DFT results

DFT-r2SCAN run on Sc2SiAs (space group #63) finished: compression modulus = 95 GPa
DFT-r2SCAN run on KSrNb2O6 (space group P4/mmm) finished: compression modulus = 194 GPa
r²SCAN+U run on CuCrTeO6 (space group #4) finished: compression modulus = 185 GPa
DFT-r2SCAN run on intermetallic Mg2CoAl8 (space group #123) finished: compression modulus = 87 GPa
DFT-r2SCAN run on intermetallic LaMg3Ga2 (space group #191) finished: compression modulus = 52 GPa
r²SCAN+rVV10 run on Mg2In2S5 (space group P-3m1) finished: compression modulus = 43 GPa
DFT-r2SCAN run on Y2CuGe4O12 (space group #2) finished: compression modulus = 102 GPa
DFT-r2SCAN run on intermetallic Zr4Os2In5 (space group #10) finished: compression modulus = 102 GPa